First-principles data

According to GFN1-xTB (tight binding), monoclinic ordered MoSe$_{0.75}$S$_{1.25}$ in #8 (-3.6% biaxial strain parallel to (100)) (remark: doubtful: it relaxed to a cell whose proportions differ from the given one's by over 8%) has a harmonic mean of the directional hole effective masses of 1.450 m_0, a ΔE vs. the undeformed cell of 28.07 meV atom⁻¹ and a half-trace of the in-plane stress tensor (compression negative) of -7.077 GPa.

At the GGA-PBEsol level, tetragonal La1 Lu1 Mg1 S4 in #107 shows a harmonic mean of the directional hole effective masses of 0.734 m_0.

At the vdW-DF-cx level, α-quartz SiO$_2$ in #152 (-1.5% biaxial strain parallel to (0001)) (remark: doubtful) shows a harmonic mean of the directional hole effective masses of 4.015 m_0.

At the GGA-PBE level, rhombohedral Al1 Ga1 In2 P4 in #160 (+2.4% [11$\bar{2}$0] uniaxial strain) shows a harmonic mean of the directional hole effective masses of 0.184 m_0, a ΔE vs. the undeformed cell of 4.014 meV atom⁻¹ and a uniaxial tensile stress (negative in compression) of 2.279 GPa.

According to LDA, rhombohedral Ag1 Al1 O2 in #160 (at 3 GPa) has a harmonic mean of the directional hole effective masses of 1.121 m_0.

According to r²SCAN, trigonal C2 F1 Sc3 in #164 (remark: doubtful) has a harmonic mean of the directional hole effective masses of 0.892 m_0.

Experimentally, unstrained ZnSe (zincblende, F-43m) has a hole mass of 0.6 m_e. At the WC level, wurtzite ZnSe in P63mc (+3% biaxial strain in the (0001) plane, other dimensions held) shows a harmonic mean of the directional hole effective masses of 0.175 m_0.

According to GGA-PBE, tetragonal ordered W$_{0.5}$Mo$_{0.5}$O$_3$ in #123 (remark: doubtful: the gap is so narrow that the bands may be inverted) has a harmonic mean of the directional hole effective masses of 1.750 m_0.